{"compound": "Sr2CoNbO6", "space_group": "Fm-3m", "method": "a search for hops corrected in HSE06 (with a learned potential, which alone relaxed some or all structures)", "HSE06-calculated migration energy Em of Cu_i along the easiest route [eV]": 1.31}